NiP₂O₇ in P1̄ was studied in r2SCAN+U, where its conduction-band effective mass at 4° from [11̄1̄] equals 0.38 m_e, its conduction-band effective mass at 7° from [11̄1] equals 2.1 m_e and its conduction-band effective mass at 20° from [110] equals 4.7 m_e.
green phase BaHo₂CuO₅ was studied in DFT (r2SCAN) (remark: 4f levels left out), where its ΔE_hull equals 0.0 meV per atom, its crystallographic density Dx equals 8.37 g/cm3 and its μ_net without 4f moments equals 0.00 μB per formula unit.